{"compound": "zinc-blende BP", "space_group": "F-43m", "system": "Cu substituting for B, 3.7% Cu", "method": "SOGGA", "remark": "doubtful", "net spin magnetization integrated over the cell [μB]": 0.210, "highest spin moment of any atom [μB]": 0.031}
{"compound": "rutile SnO2", "space_group": "P42/mnm", "system": "Na substituting for Sn, 25% Na", "method": "DFT (PBEsol)", "net spin magnetization integrated over the cell [μB]": 3, "highest spin moment of any atom [μB]": 0.691}
{"compound": "Al3Ga3PAs5", "space_group": "Pmm2, no. 25", "system": "neutral antisite Ga on the As sublattice (Ga_As) (next to 4 Al), 24-atom cell", "method": "SOGGA", "remark": "doubtful: the moment doesn't fit the electron count, so bands are partly filled on this k-mesh", "net spin magnetization integrated over the cell [μB]": 0.681, "highest spin moment of any atom [μB]": 0.114}
{"compound": "Y2CaO4", "space_group": "Cmcm, no. 63", "system": "vanadium-on-Y substitution, 1 in 8", "method": "WC", "net spin magnetization integrated over the cell [μB]": 2, "highest spin moment of any atom [μB]": 1.740}
{"compound": "LuFrS2", "space_group": "P63/mmc, no. 194", "system": "Ca-on-Lu substitution (Ca_Lu), 1 in 8", "method": "r2SCAN meta-GGA", "remark": "doubtful", "net spin magnetization integrated over the cell [μB]": 0.333, "highest spin moment of any atom [μB]": 0.021}
{"compound": "YLiCs2I6", "space_group": "Fm-3m, no. 225", "system": "neutral Li monovacancy (V_Li), 40-atom cell", "method": "HSE06+SOC", "remark": "doubtful", "net spin magnetization integrated over the cell [μB]": 0.946}
{"compound": "SnCdNa2Cl6", "space_group": "R3, no. 146", "system": "neutral antisite Cd on the Na sublattice (Cd_Na) (site 2 of 2), 30-atom cell", "method": "r2SCAN+D3(BJ)", "net spin magnetization integrated over the cell [μB]": 1, "highest spin moment of any atom [μB]": 0.416}
{"compound": "ordered Na0.8Li0.2I", "space_group": "Immm, no. 71", "system": "neutral I monovacancy (V_I) (site 3 of 3), 50-atom cell", "method": "PBEsol+D3", "net spin magnetization integrated over the cell [μB]": 1, "highest spin moment of any atom [μB]": 0.012}
{"compound": "In2Ge2O7 (indium germanate)", "space_group": "Fd-3m, no. 227", "system": "Ga-on-Ge substitution (Ga_Ge), 1 in 8", "method": "r2SCAN+rVV10", "net spin magnetization integrated over the cell [μB]": 1, "highest spin moment of any atom [μB]": 0.074}
{"compound": "TiCaGeO5", "space_group": "C2/c, no. 15", "system": "Bi-on-Ge substitution (Bi_Ge), 1 in 4", "method": "r2SCAN+rVV10", "net spin magnetization integrated over the cell [μB]": 1, "highest spin moment of any atom [μB]": 0.273}
{"compound": "CuTa2O6 (copper(II) tantalate)", "space_group": "Imm2, no. 44", "system": "Ti-on-Ta substitution (Ti_Ta), 1 in 8", "method": "vdW-DF2", "net spin magnetization integrated over the cell [μB]": 3, "highest spin moment of any atom [μB]": 0.578}
{"compound": "InCrS3", "system": "Sb substituting for S (next to 1 Cr and 2 In) in a sheet, 1 in 12", "method": "vdW-DF-C09", "remark": "doubtful: the moment doesn't fit the electron count, so bands are partly filled on this k-mesh", "net spin magnetization integrated over the cell [μB]": 12.33, "highest spin moment of any atom [μB]": 3.165}
{"compound": "MgAl2O4 (magnesium aluminate)", "space_group": "Cmcm, no. 63", "system": "Ni-on-Al substitution (Ni_Al), 1 in 20", "method": "r2SCAN meta-GGA", "net spin magnetization integrated over the cell [μB]": 1, "highest spin moment of any atom [μB]": 0.875}
{"compound": "InMgCl3", "space_group": "Pm-3m, no. 221", "system": "neutral antisite Mg on the In sublattice (Mg_In), 40-atom cell", "method": "DFT (PBEsol)", "remark": "doubtful: the cell's symmetry or starting geometry may have kept it from a lower structure", "net spin magnetization integrated over the cell [μB]": 1, "highest spin moment of any atom [μB]": 0.649}
{"compound": "HfV2O7", "space_group": "Pa-3", "system": "Ge substituting for O (next to 2 V), 1 in 28", "method": "DFT (PBEsol)", "net spin magnetization integrated over the cell [μB]": 2}
{"compound": "Ti2Al2BaO8", "space_group": "P-3, no. 147", "system": "Ge-on-Al substitution (Ge_Al), 1 in 4", "method": "DFT (PBEsol)", "net spin magnetization integrated over the cell [μB]": 1, "highest spin moment of any atom [μB]": 0.243}
{"compound": "BaNiO3", "space_group": "P63mc", "system": "Ti substituting for Ba, 1 in 6", "method": "PBEsol+U", "net spin magnetization integrated over the cell [μB]": 2}
{"compound": "monoclinic CaGe2O5", "system": "Re-on-Ca substitution (Re_Ca), 25% Re", "method": "DFT (PBEsol)", "remark": "doubtful: the moment doesn't fit the electron count, so bands are partly filled on this k-mesh", "net spin magnetization integrated over the cell [μB]": 3.37, "highest spin moment of any atom [μB]": 1.856}
{"compound": "NbOCl2Br", "space_group": "C2, no. 5", "system": "neutral O monovacancy (V_O), 30-atom cell", "method": "r2SCAN+D3(BJ)", "net spin magnetization integrated over the cell [μB]": 2, "highest spin moment of any atom [μB]": 0.737}
{"compound": "InScK2O4", "space_group": "P2/m, no. 10", "system": "P-on-O substitution (P_O) (next to 2 In and 1 Sc), 1 in 16", "method": "r2SCAN+rVV10", "net spin magnetization integrated over the cell [μB]": 1, "highest spin moment of any atom [μB]": 0.492}
{"compound": "HgGeF6", "space_group": "R-3", "system": "In substituting for Hg, 1 in 4", "method": "HSE06 hybrid DFT", "remark": "doubtful", "net spin magnetization integrated over the cell [μB]": 0.000, "highest spin moment of any atom [μB]": 0.000}
{"compound": "bridgmanite (magnesium metasilicate)", "system": "Ga-on-Mg substitution (Ga_Mg), 1 in 8", "method": "DFT-LDA", "net spin magnetization integrated over the cell [μB]": 0.998, "highest spin moment of any atom [μB]": 0.463}
{"compound": "NiPt4", "space_group": "I4/m, no. 87", "system": "neutral Ni monovacancy (V_Ni), 30-atom cell", "method": "HISS", "remark": "doubtful: the cells may be in different spin or electronic states, so their differences needn't come from the stated change", "net spin magnetization integrated over the cell [μB]": 16.67}
{"compound": "MnPt2Se6", "system": "P substituting for Se (next to 1 Mn and 2 Pt) in a sheet, 1 in 18", "method": "r2SCAN+rVV10", "net spin magnetization integrated over the cell [μB]": 10, "highest spin moment of any atom [μB]": 3.359}
{"compound": "Ga8TeSe5S2", "space_group": "P1, no. 1", "system": "neutral Ga monovacancy (V_Ga) (site 3 of 8), 32-atom cell", "method": "DFT-LDA", "remark": "doubtful: the moment doesn't fit the electron count, so bands are partly filled on this k-mesh", "net spin magnetization integrated over the cell [μB]": 0.507, "highest spin moment of any atom [μB]": 0.079}
{"compound": "OsRuSrO6", "space_group": "P312, no. 149", "system": "N-on-O substitution (N_O), 16.7% N", "method": "DFT (PBEsol)", "remark": "doubtful: the moment doesn't fit the electron count, so bands are partly filled on this k-mesh", "net spin magnetization integrated over the cell [μB]": 0.859, "highest spin moment of any atom [μB]": 0.469}
{"compound": "1T-VS2", "space_group": "P-3m1", "system": "Al substituting for V, 11.1% Al", "method": "HSE06+D3(BJ)", "net spin magnetization integrated over the cell [μB]": 7.973, "highest spin moment of any atom [μB]": 1.417}
{"compound": "ordered GaTe0.625S0.375", "space_group": "P3m1, no. 156", "system": "Sb-on-S substitution (Sb_S) (site 2 of 3), 1 in 9", "method": "r2SCAN+rVV10", "remark": "doubtful", "net spin magnetization integrated over the cell [μB]": 0.125, "highest spin moment of any atom [μB]": 0.035}
{"compound": "Al2In5As7", "space_group": "I-4m2, no. 119", "system": "neutral As monovacancy (V_As) (site 3 of 4), 28-atom cell", "method": "DFT (PBEsol)", "remark": "doubtful", "net spin magnetization integrated over the cell [μB]": 0.407, "highest spin moment of any atom [μB]": 0.039}
{"compound": "Cs2PbCl6 (cesium hexachloroplumbate(IV))", "space_group": "P-3, no. 147", "system": "neutral Cl monovacancy (V_Cl), 27-atom cell", "method": "DFT (PBEsol)", "remark": "doubtful", "net spin magnetization integrated over the cell [μB]": 0.498, "highest spin moment of any atom [μB]": 0.102}
{"compound": "MoTiSTe3", "space_group": "P3m1, no. 156", "system": "Ta-on-Ti substitution (Ta_Ti), 1 in 4", "method": "r2SCAN+rVV10", "net spin magnetization integrated over the cell [μB]": 0.974, "highest spin moment of any atom [μB]": 0.194}
{"compound": "MnCo2Sn", "space_group": "Fm-3m", "system": "Bi substituting for Sn, 1 in 8", "method": "r2SCAN+rVV10", "remark": "doubtful", "net spin magnetization integrated over the cell [μB]": 41.99}